Calculated properties

Pt3FeNi4 (Pmm2) was studied in HSE (remark: doubtful), where its formation energy equals -0.31 eV per atom.

Within rMS-RPBEl, ordered Ba2Au2As0.5P0.5Bi (P-6m2) (remark: doubtful: it includes the strain energy of another functional's geometry) is found to have a formation energy of -0.86 eV per atom.

HfPd6Al (Cmmm) (Cmmm-type ordering) was studied in GGA-PBEsol, where its formation energy equals -0.77 eV per atom.

Mn2Pd3Al (P4mm) (in the ferromagnetic phase) was studied in r²SCAN (remark: doubtful: it includes the strain energy of another functional's geometry), where its formation energy equals -0.49 eV per atom.

Nb3Cr (Immm) was studied in RPA@r2SCAN, where its formation energy equals 0.06 eV per atom.

Mg8Ag6AlIn (I4/mmm) was studied in LDA (remark: doubtful: it includes the strain energy of another functional's geometry), where its formation energy equals -0.20 eV per atom.

IrCuHgGa (I-4m2) was studied in HSE (remark: doubtful: it includes the strain energy of another functional's geometry), where its formation energy equals 0.03 eV per atom.

Within WC, Ba3ZnP2O (P4/mmm) (remark: doubtful: it includes the strain energy of another functional's geometry) is found to have a formation energy of -1.22 eV per atom.

W3NbS2Se4Te2 (P3m1) was studied in rev-vdW-DF2, where its formation energy equals -0.56 eV per atom.

TiWCoCu (Pm) was studied in r2SCAN+rVV10 (remark: doubtful: it includes the strain energy of another functional's geometry), where its formation energy equals 0.05 eV per atom.

Ca5S4Se (C2/m) was studied in GGA-PBEsol, where its formation energy equals -2.17 eV per atom.

Within r²SCAN, Cd2AlNS2 (Cmc21) is found to have a formation energy of -0.87 eV per atom.

Au3AsSeS2 (Cm) was studied in PET-OMat-S (machine-learned potential) (remark: doubtful: it includes the strain energy of another functional's geometry), where its formation energy equals 0.02 eV per atom.

Within HSE, In3GaP2Sb2 (Pm) (remark: doubtful: it includes the strain energy of another functional's geometry) is found to have a formation energy of -0.18 eV per atom.

Ni2CuIn (P4/mmm) was studied in RPA@r2SCAN, where its formation energy equals -0.09 eV per atom.

Y2CoCu (P4/mmm) was studied in r²SCAN (remark: not the ground state), where its formation energy equals -0.19 eV per atom.